## Ba2IrO6 in Fm-3m, +1.5% biaxial strain in the (110) plane
PET-OMat-S (machine-learned potential) results
E$_{strain}$: 1.612 meV/atom
mean in-plane stress σ$_∥$ (positive = tensile): 1.111 GPa

## MgCdY6Al4 in P4/mmm
DFT (r2SCAN) results
elastic stiffness constant C$_{33}$: 75.32 GPa
elastic stiffness constant C$_{44}$: 63.92 GPa
Voigt-Reuss-Hill Poisson ratio ν$_{VRH}$: 0.266
speed of sound (longitudinal, polycrystalline): 4.889 km/s
aggregate shear-wave velocity V$_S$: 2.761 km/s
Debye temperature Θ$_D$ from the average sound velocity: 314.9 K

## EuPt$_5$ in P6/mmm, no. 191
PET-OMat-S (machine-learned potential) results
remark: without LO-TO splitting
highest phonon wavenumber at q = 0 (without LO–TO splitting): 211 cm⁻¹

## MgBePbSiAs$_4$ in C2, no. 5
DFT (PBEsol) results
ΔE$_f$: -0.1 eV per atom